formula & space group & method & result \\
\hline
Rb3TlI4 & I4/mmm & r²SCAN+rVV10 & V_zz at the Tl nucleus -2.89 ×10²¹ V/m²; thallium electric field gradient (EFG) asymmetry parameter 0.00 \\
NiAsO2 & R-3m & r²SCAN+U & DOS at the Fermi level 0.21 per eV per atom \\